First-principles data

Task: estimate the PBEsol result for V2NAs (P63/mmc).
Answer: average DOS within approximately ±0.2 eV of the Fermi level 0.721 states/eV per atom, Voigt–Reuss–Hill shear modulus 103.9 GPa, VRH Young's modulus 270.0 GPa, C11 336.0 GPa, C12 150.2 GPa and C13 170.0 GPa

Q: What does LDA give for Zn3TeS2 (Cmc2_1) (remark: doubtful: it includes the strain energy of another functional's geometry)?
A: The ΔH_mix relative to ZnTe (P63mc) and ZnS (P63mc) is 29.02 meV atom⁻¹.

Q: What does r2SCAN give for TaV4S8 (C2/m)?
A: The formation energy from the elements is -1.17 eV per atom.

Q: What does HSE12 give for a neutral Ag-on-Se antisite defect (Ag_Se) (3-fold site) in a sheet of AgBSe2 (calculated in a cell of 32 atoms)?
A: The theoretical largest spacing between adjacent energy levels near the Fermi level is 1.161 eV, the total spin moment per cell is 1 Bohr magnetons and the largest atomic spin magnetic moment is 0.181 Bohr magnetons.

Task: estimate the PBEsol result for a Ni-for-Co substitution (Ni_Co) (next to 10 Co and 2 Nb) in NbCo5 (C2/c) (substituted fraction x = 1/30).
Answer: ΔE_sub -0.08 eV

Task: estimate the PBEsol result for B substituting for Ge in HfGeO4 (C2/c) (1 in 4) (remark: doubtful: it relaxed to a cell whose proportions differ from the given one's by over 8%).
Answer: total spin moment per cell 1 Bohr magnetons and largest atomic spin magnetic moment 0.131 Bohr magnetons

Task: estimate the PBEsol result for the (100) surface of HfMoO4 (Cmmm) (6.7 Å film) (remark: doubtful).
Answer: work function Φ 4.79 eV

Q: What does LDA give for N substituting for C in Mn4AlC2As (P-6m2) (1 in 8)?
A: The average DOS within approximately ±0.4 eV of the Fermi level is 0.643 states/eV per atom, the electron spin polarization in an energy window around EF is -17.83 %, the total spin moment per cell is 26.65 Bohr magnetons and the largest atomic spin magnetic moment is 1.933 Bohr magnetons.